First-principles data

* scheelite-type NaIO4: HSE static ε_r 8 [experiment: static permittivity = 6.3 (scheelite structure, polycrystal, 298 K)]
* rock-salt AgCl (Fm-3m): revPBE+D3 static ε_r 11 [experiment: static permittivity = 12.3 (rock salt (B1), at 1 MHz)]
* Cu3CdTi4O12 (Im-3, #204): r²SCAN+U, with HSE06's ε∞ static ε_r 128
* rhombohedral LiNbO3 (R3c, #161): PBE+D3 static ε_r 37 [experiment: static permittivity = 28 (single crystal, 298 K, component along modulating field)]